DFT results

1. LaNb2N3 (space group Immm): r2SCAN Im ε_inter at ħω = 3 eV 11, Im ε_inter at ħω = 5 eV 6.1
2. Ti2Mo (space group C2/m): r2SCAN Im ε_inter at ħω = 0.5 eV 104, Im ε_inter at ħω = 0.75 eV 66, Im ε_inter at ħω = 1 eV 44, Im ε_inter at ħω = 1.25 eV 33, Im ε_inter at ħω = 1.5 eV 30, Im ε_inter at ħω = 2 eV 21
3. Ta2Au (space group I4/mmm): r2SCAN Im ε_inter at ħω = 0.5 eV 32, Im ε_inter at ħω = 0.75 eV 25, Im ε_inter at ħω = 1 eV 29, Im ε_inter at ħω = 1.25 eV 27, Im ε_inter at ħω = 1.5 eV 31, Im ε_inter at ħω = 2 eV 22
4. MgHfZnGa (space group Pmmm): r2SCAN Im ε_inter at ħω = 3 eV 18, Im ε_inter at ħω = 5 eV 9.9
5. Zr3Ti (space group P63/mmc): r2SCAN Im ε_inter at ħω = 0.5 eV 49, Im ε_inter at ħω = 0.75 eV 56, Im ε_inter at ħω = 1 eV 50, Im ε_inter at ħω = 1.25 eV 40, Im ε_inter at ħω = 1.5 eV 31, Im ε_inter at ħω = 2 eV 30
6. Hf4CuC3 (space group P63/mmc): r2SCAN Im ε_inter at ħω = 3 eV 11, Im ε_inter at ħω = 5 eV 8.0
7. C14 Laves phase NbFe2 (space group P63/mmc): r2SCAN Im ε_inter at ħω = 0.5 eV 85, Im ε_inter at ħω = 0.75 eV 59, Im ε_inter at ħω = 1 eV 39, Im ε_inter at ħω = 1.25 eV 39, Im ε_inter at ħω = 1.5 eV 34, Im ε_inter at ħω = 2 eV 34
8. MgIn4Sn4 (space group I4/mmm): r2SCAN Im ε_inter at ħω = 3 eV 6.9, Im ε_inter at ħω = 5 eV 1.3